Simulation summary

According to r²SCANh, CGa16Ge7S8 [No. 82] has a theoretical E_gap with SO coupling of 1.55 eV, a ρ_calc of 4.65 g/cm3 and an energy relative to the most stable decomposition products of 48 meV atom⁻¹.